Simulation summary

[r²SCAN] amorphous-phase InGaZnO4, O atom (neighbours Ga at 1.90 Å (which has 4 O), Zn at 2.14 Å (4 O), In at 2.18 Å (4 O), Zn at 2.22 Å (4 O); 2.51 Å from the defect) at an O vacancy (charge +2; the missing O was bonded to 1 Ga and 3 Zn; nearest metals Zn at 2.1 Å, Zn at 2.1 Å, Ga at 2.1 Å, Zn at 2.3 Å and Ga at 3.1 Å) (remark: not checked against measurements; a learned potential made the glass; without the cell's charged background, about 0.2 eV higher per unit of positive charge; with the core hole its sign may differ): initial-state O 1s binding-energy shift (relative to its element's mean in the defect-free film) = 1.18 eV, initial-state O 1s binding-energy shift (relative to the same atom without the defect) = 0.91 eV